Q: What does DFT (LDA) give for the PbCdSnTe3 (010) surface (No. 44) (6.3 Å thin film) (remark: doubtful: it includes the strain energy of another functional's geometry)?
A: The E_surf is 0.22 J/m2.

Task: estimate the HISS+SOC result for the ScPtPdIn (110) surface (No. 216) (4.6 Å thin film) (remark: doubtful: it includes the strain energy of another functional's geometry).
Answer: E_surf 1.26 J/m2

Task: estimate the DFT-PBEsol result for the MoGaO3 (010) surface (No. 15) (9.1 Å thin film) (remark: not the ground state; doubtful: the cell's symmetry or starting geometry may have kept it from a lower structure).
Answer: E_surf 0.49 J/m2

Q: What does DFT (r2SCAN) give for the NaCuZrTe3 (001) surface (No. 62) (10.8 Å thin film)?
A: The E_surf is 0.29 J/m2.

Q: What does MACE-MPA-0+D3(BJ) (machine-learned potential) give for the (100) surface of InRhO3 (Pnma) (8.1 Å film)?
A: The E_surf is 1.48 J/m2.

Q: What does hybrid DFT (HSE06) give for the NaLiO2 (11-20) surface (No. 194) (4.9 Å thin film)?
A: The E_surf is 0.77 J/m2.

Q: What does DFT-PBEsol give for the (110) surface of Sc2RuNi (P4/mmm) (9.0 Å film)?
A: The E_surf is 1.95 J/m2.

Q: What does DFT-PBEsol give for the TiIrCoSi (110) surface (No. 216) (8.3 Å thin film) (remark: not the ground state)?
A: The E_surf is 1.79 J/m2.

Q: What does DFT (r2SCAN) give for the (100) surface of Li2RaSiS4 (I-42m) (13.2 Å film)?
A: The E_surf is 0.48 J/m2.

Q: What does hybrid DFT (HSE06) give for the In5P4Sb (010) surface (No. 8) (6.4 Å thin film)?
A: The E_surf is 0.63 J/m2.

Task: estimate the r2SCAN+D3(BJ)+SOC result for the MgCdZnTe3 (100) surface (No. 44) (8.9 Å thin film) (remark: doubtful: it includes the strain energy of another functional's geometry).
Answer: E_surf 0.41 J/m2

Q: What does optB88-vdW give for the PdPtAs4 (001) surface (No. 14) (6.0 Å thin film) (remark: doubtful: it includes the strain energy of another functional's geometry)?
A: The E_surf is 1.03 J/m2.

Q: What does rev-vdW-DF2 give for the HfAgGe2 (100) surface (No. 129) (7.7 Å thin film) (remark: doubtful: it includes the strain energy of another functional's geometry)?
A: The E_surf is 1.66 J/m2.

Task: estimate the hybrid DFT (HSE06) result for the MgZnSSe (10-10) surface (No. 186) (6.9 Å thin film).
Answer: E_surf 0.50 J/m2

Q: What does r2SCAN+SOC give for the (100) surface of TiIrAl2 (I-4m2) (5.8 Å film) (remark: doubtful: it includes the strain energy of another functional's geometry)?
A: The E_surf is 2.00 J/m2.

Q: What does PET-OMAD-S (machine-learned potential) give for the Bi4S3Se3 (010) surface (No. 26) (11.5 Å thin film)?
A: The E_surf is 0.29 J/m2.

Q: What does HSEsol give for the TaNb6Mo2 (100) surface (No. 12) (19.5 Å thin film) (remark: doubtful: it includes the strain energy of another functional's geometry)?
A: The E_surf is 3.21 J/m2.

Task: estimate the MS-B86bl result for the NbIr (101) surface (No. 123) (6.9 Å thin film) (remark: doubtful: it includes the strain energy of another functional's geometry).
Answer: E_surf 2.62 J/m2

Task: estimate the r2SCAN+D3(BJ) result for the (110) surface of MgYPdAg (F-43m) (16.8 Å film).
Answer: E_surf 1.28 J/m2

Task: estimate the DFT (r2SCAN) result for the double perovskite Ca2FeMoO6 (010) surface (5.5 Å thin film) (remark: doubtful: it includes the strain energy of another functional's geometry).
Answer: E_surf 1.13 J/m2

Task: estimate the MACE-MPA-0 (machine-learned potential) result for the (110) surface of MnFe2Co3 (P4/mmm) (8.0 Å film).
Answer: E_surf 2.29 J/m2

Task: estimate the PBEsol+D3 result for the Cd2ZnSe3 (11-20) surface (No. 156) (4.2 Å thin film) (remark: doubtful: it includes the strain energy of another functional's geometry).
Answer: E_surf 0.42 J/m2

Q: What does PET-OMAD-S (machine-learned potential) give for the (100) surface of HfTiBi (Pnma) (10.9 Å film)?
A: The E_surf is 1.72 J/m2.

Q: What does DFT (r2SCAN) give for the La3IrAu (100) surface (No. 63) (8.3 Å thin film)?
A: The E_surf is 0.96 J/m2.